Within DFT (r2SCAN), Ta solute atom at the Σ9 (221) symmetric tilt grain boundary about the [1-10] axis in body-centred cubic Mo (Mo substitutional site, 2.3 Å off the boundary plane, 1 solute/0.89 nm²) (remark: this method missed its lab check) is found to have an energy of the segregated solute minus that of the solute on a substitutional site in bulk Mo of 0.04 eV.